{"formula": "tetragonal (P42/nmc) ZrO2 with Ge on 6.25% of the cation sites", "case": "clamped to the polar phase's (001) plane at +3% biaxial strain, in its own lowest orientation, one quasi-random Zr30Ge2O64 cell", "xc": "r2SCAN+rVV10", "remark": "the tetragonal cell is distorted, and is tetragonal only on average", "mean BEC of Ge [e]": 4.17, "mean BEC of Zr [e]": 5.19, "mean BEC of O [e]": -2.56}